Simulation summary

Rh3Hg2Sb (space group P-3m1); r2SCAN+D3(BJ)-ATM+SOC; formation energy per atom -0.12 eV/atom
Nb2NiAl3 (space group R-3m); MS-B86bl; formation energy per atom -0.51 eV/atom
PbZn3Se3Te (space group P3m1); DFT-PBEsol; formation energy per atom -0.46 eV/atom
In2Ga3Al2Sb7 (space group R3m); SCAN+rVV10 (remark: doubtful: it includes the strain energy of another functional's geometry); formation energy per atom -0.13 eV/atom
SrNiCuZn (space group R3m); DFT (LDA); formation energy per atom -0.18 eV/atom
LaNbO4 (space group Cmc21); WC (remark: doubtful: it includes the strain energy of another functional's geometry); formation energy per atom -3.23 eV/atom
Hf2Ta3NbC6 (space group P-3m1); DFT (LDA) (remark: doubtful: it includes the strain energy of another functional's geometry); formation energy per atom -0.81 eV/atom
CsCuClBr (space group Cmcm); DFT-r2SCAN; formation energy per atom -1.37 eV/atom
AlIn3SnO8 (space group Cm); DFT-r2SCAN; formation energy per atom -2.05 eV/atom
CsK2OI (space group P4/mmm); DFT (LDA); formation energy per atom -1.63 eV/atom
SrAl4S7 (space group C2/c); DFT-HSE06; formation energy per atom -1.42 eV/atom
Sc4In3GaO12 (space group P-1); MACE-MPA-0 (machine-learned potential); formation energy per atom -2.63 eV/atom
Sn3GeO4 (space group P1); rVV10; formation energy per atom -1.40 eV/atom
Sr2ZnO3 (space group Immm); SCAN (remark: doubtful: it includes the strain energy of another functional's geometry); formation energy per atom -2.38 eV/atom
Rb5HBr3F (space group Cm); SevenNet-l3i5 (machine-learned potential); formation energy per atom -1.65 eV/atom
YMoN3 (space group Ama2); DFT-PBEsol; formation energy per atom -0.98 eV/atom
CaGa3Al (space group I4mm); DFT-HSE06 (remark: doubtful: it includes the strain energy of another functional's geometry); formation energy per atom -0.34 eV/atom
TaMo5 (space group Cmmm); optPBE-vdW; formation energy per atom -0.09 eV/atom
BaCaSbF (space group P4/nmm); BEEF-vdW; formation energy per atom -2.14 eV/atom
Li6PO5Br (space group F-43m); DFT-r2SCAN; formation energy per atom -2.34 eV/atom
SrYAuS3 (space group Cmcm); PET-OMat-S (machine-learned potential); formation energy per atom -1.57 eV/atom
HfCo4Pt (space group F-43m); SevenNet-l3i5 (machine-learned potential); formation energy per atom -0.39 eV/atom
Al5N2Sb3 (space group Imm2); DFT-HSE06; formation energy per atom -0.36 eV/atom
CsAlTe2 (space group C2/c); mBEEF; formation energy per atom -1.03 eV/atom
Ti2VMoSi4 (space group Pmm2); DFT-PBEsol; formation energy per atom -0.47 eV/atom
Sr2AgAuPSb (space group Cm); MS-B86bl (remark: doubtful: it includes the strain energy of another functional's geometry); formation energy per atom -0.82 eV/atom
Ir2CuAl (space group P4/mmm); PET-OMAD-S (machine-learned potential); formation energy per atom -0.35 eV/atom
ScAl4P5 (space group I-4); DFT-HSE06; formation energy per atom -0.78 eV/atom
Ga4Sb3P (space group P-43m); DFT-PBEsol; formation energy per atom -0.15 eV/atom
ZrTiNb2N4 (space group Pmmm); DFT-HSE06 (remark: doubtful: it includes the strain energy of another functional's geometry); formation energy per atom -1.41 eV/atom
WZr4TiN6 (space group P4mm); DFT-r2SCAN; formation energy per atom -1.56 eV/atom
K2MgZn2Se4 (space group C2/m); r2SCAN-L; formation energy per atom -1.13 eV/atom